DFT results

Al2Ge3 (No. 69) by PBEsol => V/N 17.4 Å³ per atom
BaTaCoO6 (No. 149), magnetic configuration: parallel by optB86b-vdW (remark: doubtful: the cell isn't fully relaxed) => magnetization M 0.22 Bohr magnetons per atom
Cs3AuGe4 (No. 59) by r²SCAN+D3(BJ) (remark: doubtful: it includes the strain energy of another functional's geometry) => heat of formation -0.33 eV/atom
In3PAs2 (I-4m2) by GFN1-xTB (tight binding) => polycrystalline shear modulus in the Voigt-Reuss-Hill approximation 16.87 GPa, modulus of elasticity (Hill average) 46.10 GPa, elastic modulus C11 84.11 GPa, elastic modulus C12 37.84 GPa, elastic modulus C13 49.67 GPa, elastic modulus C33 73.02 GPa
ordered Mg0.5Cd0.5Te (No. 38), [010] axis strained uniaxially by +1% by revM11 => calculated minimum direct energy gap 6.269 eV, optical transition energy (median) 9.756 eV
Hf3Al (Pm-3n) by PET-OMat-S (machine-learned potential) => V/N 20.6 Å³ per atom
RhCu7 (No. 187) by MACE-MPA-0 (machine-learned potential) => V/N 13.6 Å³ per atom
C3H3IN2O3 (No. 11) by r²SCAN+rVV10 (remark: doubtful) => me* 7.34 m0
cubic potassium metaniobate, [001] axis strained uniaxially by +1% by DD-PBE0 => calculated minimum direct energy gap 3.400 eV, optical transition energy (median) 6.394 eV
ordered MgMnS1.5Se0.5 (No. 160) by PBEsol (remark: not the ground state) => V/N 22.7 Å³ per atom
NpTeO5, 2D sheet by PBEsol+U+D3(BJ) => maximum local spin moment 0.791 μB
FeIr2Al4 (P42/mmc) by HSE06 (remark: doubtful: it includes the strain energy of another functional's geometry) => heat of formation -0.64 eV/atom
Cu4In3Sn3 (P3m1) by LAK (remark: doubtful: it includes the strain energy of another functional's geometry) => heat of formation 0.09 eV/atom
InAl2B2As5 (C2), Cm order with 53% unlike pairs by PBEsol => energy difference ΔE with respect to the Cm arrangement having 37% dissimilar-atom pairs -8.531 meV per atom
LaNiNb2O7Cl (No. 123) by MS-PBEl (remark: doubtful: the run may have ended in a false, metastable or unconverged electronic or spin state) => DOS within ~0.4 eV of EF 0.183 states/eV per atom, maximum local spin moment 0.000 μB
C4H9NO4Se (Pc), at 1.5 GPa by r²SCAN+D3(BJ)-ATM => hole effective mass (harmonic mean over directions) 1.814 m0
dimagnesium titanate (Mg2TiO4) (No. 139) by r2SCAN => heat of formation -2.79 eV/atom; vs experiment: Mg2TiO4 (Fd-3m): formation enthalpy -2164 kJ/mol, or -3.2046 eV/atom (298 K)
Ga2AlB2N5 (No. 160) by PBEsol => me* 0.42 m0
SiGeO4 (P-3m1) by rVV10 => heat of formation -2.00 eV/atom
Sr2NF (Fd-3m) by SevenNet-l3i5+D3(BJ) (machine-learned potential) => V/N 18.7 Å³ per atom
ordered HgSe0.75S0.25 (No. 8) by r²SCAN+D4 (remark: doubtful: it includes the strain energy of another functional's geometry) => heat of formation -0.21 eV/atom
scandium monoarsenide (ScAs) (No. 194), same cell size and shape as ScSb by PET-OMat-S (machine-learned potential) => incompressibility 27 GPa
Pb2S3 (No. 15) by PBEsol => hole effective mass (harmonic mean over directions) 0.372 m0
Y3CuS6 (No. 2) by HSE06 => calculated minimum direct energy gap 0.889 eV
Pb2HgSnTeSe3 (No. 6) by SCAN => DOS within ~0.2 eV of EF 0.120 states/eV per atom
K4ThO4 (C2/m) by PBEsol => lowest zone-centre optic mode frequency (negative when imaginary) 93.23 cm⁻¹, direction-averaged optical dielectric constant 3.218, long-wavelength refractive index n∞ averaged over polarisation directions 1.794
In2Ga2BAs5 (No. 8), [100] axis strained uniaxially by -1% by HSE06 => distance from In to its farthest first-shell neighbor 2.625 Å, average lateral strain 0.127 %
ordered Ga0.75Al0.25Sb (No. 8) by r2SCAN => average nearest-neighbor distance at the 4-coordinate Sb site 2.662 Å
Ta4MoSSe9 (No. 160) by LDA => DOS within ~0.4 eV of EF 0.550 states/eV per atom
BaRuF6 (No. 166) by r2SCAN => heat of formation -2.92 eV/atom
ordered Mg3PdAl0.5Ga0.5 (No. 25), [010] axis strained uniaxially by +1% by HSE12s => DOS within ~0.2 eV of EF 0.311 states/eV per atom, σ (uniaxial, tension positive) 0.871 GPa
ordered GaAsSe1.5Te1.5 (No. 10), [010] axis strained uniaxially by +1% by HSE06 => DOS within ~0.2 eV of EF 0.218 states/eV per atom